DFT results

Within HSE06 hybrid DFT, wurtzite silicon carbide is found to have a computed widest band gap in the vicinity of the Fermi level of 3.182 eV and a computed energy gap between occupied and unoccupied states of 3.182 eV. As measured, it has a band gap of 3.2 eV (2H). Within r2SCAN meta-GGA, Sn2Cu2La3(100) in Immm, #71 (10.9 Å film) is found to have an average DOS within approximately ±0.2 eV of the Fermi level of 0.797 states/eV per atom, a spin polarization near E_F of 31.63 % and a maximum local spin moment of 0.348 μ_B.